First-principles data

Ba<sub>2</sub>O<sub>13</sub>Y<sub>2</sub>Zn<sub>8</sub> [Cm, monoclinic] by r2SCAN → slope of E<sub>g</sub> versus pressure 9.2 meV/GPa, calculated derivative of the band gap with respect to ln V -1.00 eV, calculated volume deformation potential of the minimum direct band gap -1.00 eV, bulk modulus B 109 GPa